With LDA, we obtain for trigonal ordered W0.25Mo0.75Se0.75Te1.25 (#156) (-3% biaxial strain in the (0001) plane) a theoretical Eg of 0.21 eV.
Calculations on tetragonal Nb7Mo (#123) (+0.75% biaxial strain in the (110) plane) with r2SCAN+D3(BJ) yield a density of states within about 0.2 eV of the Fermi energy of 1.232 states/eV per atom, an E_strain of 1.180 meV/atom and a mean in-plane normal stress in the tension-positive convention of 1.152 GPa.
With HSE06+D3(BJ), we obtain for monoclinic C18H8N4O2 (#12) (+1% uniaxial strain along [100]) (remark: doubtful) an orientationally averaged effective hole mass (harmonic average) of 1.894 m0.
Calculations on orthorhombic ordered CuGa0.5Al0.5S2 (#40) with PBEsol+D3(BJ)+U (remark: doubtful: it includes the strain energy of another functional's geometry) yield an energy relative to the ordered I-42m structure of 44.04 meV/atom.